Crystal & Symmetry & System & Theory & Remark & Result & measured \\
\hline
Bi$_2$Br$_4$ClI & Cm & - & rVV10 & doubtful & hole effective mass m$_h$* harmonically averaged over directions 1.527 m₀ & - \\
AlCa$_2$O$_6$Ta & Fm$\bar{3}$m & - & DFT-PBEsol & - & effective mass of electrons 0.74 m₀ & - \\
YPd7 & Fm-3m & - & r2SCAN+D3(BJ)-ATM+SOC & - & atomic volume 15.8 Å^3/atom & - \\
F$_6$MoSr & C2/m & - & DFT-r2SCAN & doubtful: it relaxed to a cell whose proportions differ from the given one's by over 8% & calculated E$_{gap}$ 0.46 eV & - \\
2H-tungsten(IV) selenide & - & ε_[11$\bar{2}$0] = -0.5%, uniaxial & HSE06+D3(BJ) & - & calculated smallest direct gap 1.969 eV & unstrained WSe2 (2H, P63/mmc): smallest direct gap 1.73 eV \\
MoN$_4$TiZr$_2$ & P3m1 & - & DFT-r2SCAN & doubtful & lowest q = 0 optical phonon frequency ν$_{opt}$ (minus sign if imaginary) 101.1 cm⁻¹ & - \\
C$_2$LiLuO$_6$ & R$\bar{3}$ & - & DFT-PBEsol & - & ⟨ε$_∞$⟩ 3.068; mean long-wavelength refractive index 1.752; birefringence (n$_e$ − n$_o$) -0.239 & - \\
CaHNSr & R3m & - & PBEsol+D3(BJ) & - & atomic volume 16.6 Å^3/atom & - \\